rubidium hexafluorotantalate (Fm-3m) / DFT (PBEsol) / mean atomic volume: 26.1 A^3/atom
Al3As4In5Sb4 (R3m) / HSE06 hybrid DFT / computed minimum direct band gap: 0.159 eV
AgCuMgSe4Si (I-4) / PBEsol+D3(BJ)-ATM / effective mass of electrons: 0.12 m_0
scandium indium nitride (Sc3InN4) (Cmmm), (001) in-plane biaxial strain of +4.5% / r2SCAN meta-GGA / energy relative to the unstrained structure: 61.66 meV per atom / ⟨σ∥⟩ (tension positive): 17.74 GPa
SrMoF6 (P312), +1.6% biaxial strain in the (11-20) plane, other dimensions held / DFT (PBEsol) / highest spin moment of any atom: 1.237 Bohr magnetons / energy relative to the unstrained structure: 2.098 meV per atom / ⟨σ∥⟩ (tension positive): 1.218 GPa
MgCuPdAu intermetallic (Pmmm) / HSE06 hybrid DFT / lowest q = 0 optical phonon frequency ν_opt (minus sign if imaginary): 111.2 1/cm
Ba5In intermetallic (P4/mmm), (100) in-plane biaxial strain of -2.4% / HSE12 / mean atomic volume: 56.6 A^3/atom
CoAg7 intermetallic (Fmmm) / HSE12s / mean atomic volume: 17.4 A^3/atom
CrB-type tantalum monoboride / DFT (PBEsol) / computed energy band gap: 0.00 eV; vs experiment: band gap 0 eV (a metal, no gap)
Ag2Ga2S3Te (C2) / HSE06 hybrid DFT / mean atomic volume: 23.8 A^3/atom
Lu3ZrO (Pm-3m) / r2SCAN meta-GGA / mean atomic volume: 21.1 A^3/atom
CdCuOS (P4/nmm) / DFT (PBEsol) / lowest q = 0 optical phonon frequency ν_opt (minus sign if imaginary): 26.62 1/cm